Crystal  System  Method  Remark  Piezoelectric constant d33 [pm/V]  Piezoelectric constant d31 [pm/V]  Piezoelectric constant d32 [pm/V]  Piezoelectric constant d15 [pm/V]  Piezoelectric constant d24 [pm/V]  Piezoelectric constant d33,f of a clamped film (along c) [pm/V]
In,Ta-codoped polar orthorhombic ZrO2 (Pca2₁) with 12.5% In and 12.5% Ta on the cation sites  stress-free, one Zr24In4Ta4O64 SQS, monodomain, 1 = long axis, 3 = polarization direction with fluorite as the nonpolar reference  r²SCAN+rVV10  not checked against measurements  -2.9  -5.9  -2.2  -4.3  7.9  -5.11
polar orthorhombic (Pca21) HfO2 with Ce on 12.5% of the cation sites, with the dopants filling adjacent cation planes in turn, normal to the polar phase's b axis  stress-free, Hf28Ce4O64 cell, single domain, axis 1 the long one and 3 along the polarization as counted from fluorite  HSE06  not checked against measurements  -2.6  -4.0  -1.0  -3.4  6.3  -4.06